Calculated properties

- orthorhombic indium gallium aluminum arsenide (InGa₃Al₂As₆) in Pmm2, orthorhombic: HSE calculated smallest direct gap 1.409 eV
- cubic intermetallic Mn₃Al in Fm3̄m, cubic: DFT-LDA (remark: not the ground state) calculated band gap 0.0 eV